First-principles data

GGA-PBEsol run on Cd2ZnS2Se in Imm2, (100) surface, 4.1 Å film finished: mean nearest-neighbour distance = 2.340 Å, vertical distance between the film's topmost and bottommost nuclei = 2.741 Å, closest atom–atom distance = 2.261 Å
DFT-LDA run on chalcopyrite GaCuSe2, +0.75% biaxial strain in the (001) plane finished: lattice constant a = 5.565 Å, unit-cell parameter c = 10.86 Å [observed: unstrained GaCuSe2 (chalcopyrite, I-42d): a = 5.618, c = 11.01 Å (298 K)]
r2SCAN+D3(BJ) run on HfSr2SiO6 in Fm-3m (remark: doubtful: it includes the strain energy of another functional's geometry) finished: heat of formation = -3.45 eV per atom
GGA-PBEsol run on In4Ba, (100)-oriented film, around 7 angstroms thick, outermost indium swapped out for lithium finished: calculated E_g = 0.00 eV
DFT-LDA run on SnSSe in P3m1, sheet, 4 layers finished: calculated lowest direct band-gap energy E_dir = 0.860 eV
DFT-LDA run on zinc-blende GeC, neutral Li interstitial, calculated in a cell of 54 atoms (remark: doubtful) finished: net μ_spin per cell = 0.009 μ_B, max. atomic spin moment m_s = 0.000 μ_B
GGA-PBEsol run on InCo2Sb(100) surface in P2_1, 4.9-Å-thick slab finished: calculated E_g = 0.00 eV
PET-OMAD-S+D3(BJ) (machine-learned potential) run on Cd2ZnCl6 in C2/m, sheet, 1 layer finished: heat of formation = -1.10 eV per atom
PET-OMAD-S (machine-learned potential) run on Nb3C2 in P4/mbm finished: heat of formation = -0.30 eV per atom
GGA-PBEsol run on Al3GaN2As2 in R3m, substitutional Si on the N site (next to 3 Al and 1 Ga), 1 in every 8 substituted finished: lattice constant a = 3.558 Å, unit-cell parameter c = 36.51 Å, ⟨d⟩ from the doped site to its 4 NNs = 2.328 Å, relative change in volume per atom = 5.236 %
GGA-PBEsol run on BAs, (110)-oriented film, around 14 angstroms thick, outermost arsenic swapped out for phosphorus finished: mean nearest-neighbour distance = 2.021 Å, vertical height h between the lowest and highest atoms = 11.77 Å, nearest-neighbor distance between a substituted site and the rest of the film = 1.958 Å
GGA-PBEsol run on MoHfSi in Pnma finished: lattice constant a = 6.904 Å, unit-cell edge length b = 3.455 Å, unit-cell parameter c = 8.133 Å